Simulation summary

DFT-PBEsol predicts that ZnLa2O4 in I4/mmm, no. 139 (+3.38% [110]/[001] shear strain) has an average nearest-neighbor distance ⟨dNN⟩ of 2.134 Å, a shortest bond length from La to its first coordination sphere of 2.275 Å and a d_max from La to its first coordination shell of 2.275 Å. DFT-PBEsol predicts that HfTiZr2O8 in I-42m, no. 121 ((100) biaxial strain, ε = +2%) has a mean atomic volume of 11.1 Å3/atom.